We ran harmonic transition-state theory on RPBE//rev-vdW-DF2 on the reaction MoF5* + BH2* → MoF4* + BH2F* on Mo(110) precovered with 23.2 B per nm² (supercell area of 1.12 nm²) (remark: an adsorbed state may be short-lived; a ligand has nearly left the adsorbed molecule; a bond is so stretched that an adsorbate may be little more than its pieces; the barrier may be too low, as DFT didn't follow the whole path; only an estimate, as no saddle converged; further bonds break past the saddle) and found that its log10 of the reverse rate constant in s⁻¹ at 300 °C, per site at unit coverages is -8.2.

We ran detailed balance with unit sticking on rev-vdW-DF2 on adsorbed H2O on the Al-terminated γ-TiAl(110) surface (remark: this method missed its lab check on binding energies) and found that its log10 k_des(200 °C) in s⁻¹ is 9.5, its log10 k_des(300 °C) in s⁻¹ is 10.3 and its log10 k_des(400 °C) in s⁻¹ is 10.9.

When the reaction [C5H6O2]H* + HfCpCl3 → [C5H6O2]Hf(C5H5)Cl2* + HCl (HfCpCl3 = trichloro(cyclopentadienyl)hafnium) at a full inhibitor layer of acetylacetone (enol) (bound by Hacac → C5H7O2* + ½ H2; 2.5 per nm²) on bare ruthenium(0001) (surface cell area 1.57 nm²) is calculated with rev-vdW-DF2//r2SCAN+rVV10 (remark: not checked against measurements; from a constrained structure, not a true saddle; the products lie above the transition state), the transition-state level, with the zero of energy at the separated reactants is 0.00 eV.

We ran HSE06-D3(BJ)//r2SCAN+rVV10 on the reaction Zr* + 4 F* + HCOOH(g) → Zr vacancy + ZrF3(HCOO)(g) + HF(g) at a top Zr atom (originally bonded to already come out onto the surface, 6.4 Å from its site, and has 6 F) on surface-fluorinated monoclinic ZrO2(-111) (F coverage: 18.0 atoms/nm²) (for a reconstructed variant of the surface, lateral cell area 1.33 nm²) (remark: r2SCAN+rVV10 missed its lab check on which materials etch; the surface has many rebuilt forms, and lower ones may exist; the surface is metastable, as it has a lower form) and found that its overall reaction energy per removed atom is 2.69 eV.

When a magnesium–hydrogen defect pair (Mg_Al–H_i) in AlN (charge 0, atom: N with 3 Al at 1.84 to 1.85 Å and 1 Mg at 2.01 Å, 2.0 Å from the defect) is calculated with HSE06 ΔSCF on r2SCAN geometries (remark: such values missed their lab check), the ΔBE(N 1s) vs. defect-free bulk is -0.67 eV.

We ran RPBE ΔSCF on r2SCAN+rVV10 geometries on a surface Co atom (bonded to 9 Co, and to C of the adsorbate; 0.1 Å above the adsorbate-free surface's top heavy atom; one of 6 alike) beside reacted InMe3 (split into CH3In (on Co) and 2 × CH3 (on Co)) on clean (0001) surface of cobalt (adsorbed at a surface density of 1.19 × 10¹⁴ per cm²) (remark: its lab check passed, but had no case like this; its calibration, in a metal, may not carry over; other products may be lower; about the mean of a spin-split line) and found that its Co 2p3/2 core-level binding energy relative to E_F (calibrated against one experimental peak) is 778.17 eV.

We ran B2GP-PLYP-D3(BJ)//ωB97X-D3(BJ) on the gas-phase dissociative electron attachment e⁻ + Cu(allyl) → Cu + allyl⁻ (remark: not checked against measurements) and found that its thermodynamic threshold (T = 0 K) is 1.38 eV.

We ran r2SCAN+rVV10 on the reaction OH(surface) + 1/2 F2(g) → F(surface) + 1/2 O2(g) + 1/2 H2(g) on Si0.5Ge0.5(100), with OH on each dimer's Si and H on its Ge, on alternate sides of the row, after replacing 2.4 OH per nm² by F (1.23 nm² supercell) (remark: this method missed its lab check on metals; one random arrangement of the alloy) and found that its mean differential reaction energy over the range from zero to this coverage is -0.73 eV.